Calculations on Fe₁₁Ti₅O₂₄ (P1, No. 1) with r²SCAN+U yield an energy above the convex hull of 18 meV atom⁻¹ and a volumetric mass density of 4.93 g/cc.

With r²SCAN, we obtain for CaFeGe₂ (P2₁/m, No. 11) a maximum spin moment within an atomic sphere of 2.36 Bohr magnetons.

Calculations on CaGeO₂(OH)₂ (Cc, No. 9) with HSE yield a calculated minimum direct band gap of 5.86 eV and a calculated Eg (with SOC) of 5.82 eV.

Calculations on MgHgS₂ (P3m1, No. 156) with HSE yield a calculated minimum direct band gap of 1.73 eV, a calculated Eg (with SOC) of 1.71 eV and a calculated min. direct gap (incl. SOC) of 1.71 eV.

Calculations on LaCu₈Zn₄ (I4/mmm, No. 139) with r²SCAN yield a σ_abs/V for a small spherical nanoparticle in water at λ = 400–700 nm of 21 μm²/μm³ and a σ_abs/V for a small spherical nanoparticle in water at λ = 700–1350 nm of 2.8 μm²/μm³.

Calculations on LaGe (Pnma, No. 62) with r²SCAN yield a plasma energy of 2.59 eV, a root mean square (RMS) electron velocity on the Fermi surface of 3.05 ×10⁵ m/s, a product of resistivity and mean free path of 24.4 ×10⁻¹⁶ Ω m², a lowest plasma frequency ωp of 2.06 eV, a maximum plasma frequency of 3.34 eV and a best-axis ρλ of 16.1 ×10⁻¹⁶ Ω m².

With r²SCAN+rVV10, we obtain for LuYTe₃ (C2, No. 5) a lutetium 5d occupation number per atom of 2.0, a lutetium 4f occupation number per atom of 14, a barycentre of the filled part of the Lu 4f band referenced to the valence band edge Ev of -5.10 eV, an yttrium 4d occupation number per atom of 1.9, a tellurium 5s occupation number per atom of 1.7 and a barycentre of the filled part of the Te 5s band referenced to the valence band edge Ev of -10.63 eV.

With r²SCAN+rVV10, we obtain for CuBr₂·4H₂O (P2₁/c, No. 14) a formation enthalpy of -0.95 eV/atom. Experiment gives CuBr2(H2O)4 (phase not stated) a formation enthalpy of -317 kcal/mol, or -0.9164 eV/atom (single crystal, 298 K).